## SiH3(NEt2) adsorbed on bare TiN(100), coverage 0.86 per nm², intact
r2SCAN+rVV10 results
minimum N-Ti distance between adsorbate N and surface Ti: 2.49 Å
minimum H-Ti distance between adsorbate H and surface Ti: 1.98 Å
minimum Si-N distance between adsorbate Si and surface N: 1.75 Å
largest Δd(Si-H) on adsorption: 0.141 Å
largest Δd(Si-N) on adsorption: 0.088 Å
largest Δd(C-N) on adsorption: 0.026 Å

## NH2/C54-TiSi2(001) adsorption system with a bare substrate, coverage 0.64 per nm², intact
optB88-vdW results
remark: the thin slab distorts; the surface is metastable, as it has a lower form
minimum N-Ti distance between adsorbate N and surface Ti: 2.25 Å